Computed values

We ran rev-vdW-DF2 on niobium atom replacing hafnium in a free-standing 1T-HfSe2 monolayer (remark: depends on the cell's size; such values missed their lab check) and found that its ε(2-/-) − Ev is 0.87 eV, its Ec − ε(2-/-) is -0.30 eV and its defect level ε(-1/-2) with respect to the vacuum level is -4.82 eV.
When the reaction O-H* + HfCp(NMe2)3 → O-Hf(C5H5)(NMe2)2* + HNMe2 (HfCp(NMe2)3 = (cyclopentadienyl)tris(dimethylamido)hafnium) at a full inhibitor layer of hexanethiol (bound by HexSH + OH* → C6H13S* + H2O; 4.2 per nm²), less one molecule per cell, on a-HfO2 (6.7 OH/nm²) (1.19 nm² cell) is calculated with optB88-vdW//r²SCAN+rVV10 (remark: not checked against measurements; a surface atom is drawn up, over an unknown barrier; one patch of a glass that a learned potential made), the adsorbed-product state energy with respect to the isolated reactants is -0.12 eV and the energy of the separated products relative to the separated reactants is 0.03 eV.